PtCoSe4 in P2/m was studied in r2SCAN+rVV10, where its NN Co–Se separation equals 2.37 Å and its NN Pt–Se separation equals 2.49 Å.
Within r2SCAN+rVV10, C16H36Ag2N4O5 in C2 is found to have a computed bandgap energy of 4.17 eV.
TiTeSe in P2_1/m was studied in r2SCAN+rVV10, where its interband imaginary permittivity ε″ at 3 eV equals 9.6 and its interband imaginary permittivity ε″ at 5 eV equals 5.4.
ZnCuNi6 in P-6m2 was studied in r2SCAN, where its lightness in the CIE L*a*b* color space equals 85, its a* equals -1, its CIE 1976 b* coordinate equals 7 and its C* (CIELAB color) equals 7.
Ta2CuBa3O9 in C2/m was studied in r2SCAN+U, where its NN Ta–O separation equals 1.90 Å, its NN Cu–O separation equals 2.02 Å and its NN Ba–O separation equals 2.76 Å.
Within r2SCAN, SnGaNb6 in Amm2 is found to have a tin 5s occupation number per atom of 1.2, a band center ε_5s − EF of occupied Sn states of -8.66 eV, a tin 5p occupation number per atom of 2.8 and a band center ε_5p − EF of occupied Sn states of -3.43 eV.
Within r2SCAN, B2 FeRh in Pm-3m is found to have a magnetization M of 2.20 μB per atom. As measured, it has a saturation moment per atom of 1.85 μB (CsCl-type, polycrystal, 52.0 at.% Rh; high-temperature ferromagnetic phase, extrapolated to 0 K, magnetization).
Within r2SCAN+rVV10, SnPbKCl5 in C2/c is found to have a volume per atom of 32.2 A^3/atom.